[SevenNet-l3i5 (machine-learned potential)] RuFeCl6 [P-31m], neutral H interstitial, 24-atom cell, from the pure elements (remark: doubtful: it includes the strain energy of another functional's geometry): defect formation energy = 0.4 eV
[MACE-MPA-0 (machine-learned potential)] N2NbTi [P-6m2], neutral Ti monovacancy, 36-atom cell, from the pure elements: defect formation energy = 3.3 eV
[PBE] NbPO5 [P4/nmm], neutral Nb vacancy, 28-atom cell, from the pure elements: defect formation energy = 18.0 eV
[revPBE] NbS8W3 [Pmm2], neutral W monovacancy (site 2 of 3), 24-atom cell, from the pure elements (remark: doubtful: it includes the strain energy of another functional's geometry): defect formation energy = 4.8 eV
[rev-vdW-DF2] Al2Ga4N5P [P3m1], neutral Ga monovacancy (site 3 of 4), 36-atom cell, from the pure elements (remark: doubtful: it includes the strain energy of another functional's geometry): defect formation energy = -0.7 eV
[PBEsol] ordered Ge0.5Si0.5O2 [Cmmm], neutral Si on the Ge site, 24-atom cell, from the pure elements (remark: doubtful: it includes the strain energy of another functional's geometry): defect formation energy = -2.7 eV
[PBEsol] Ag6SnZn [Pmm2], neutral Sn monovacancy, 32-atom cell, from the pure elements: defect formation energy = 1.2 eV
[PBEsol] HfN6Nb4Ta [Amm2], neutral Nb monovacancy (site 2 of 4), 24-atom cell, from the pure elements: defect formation energy = 1.9 eV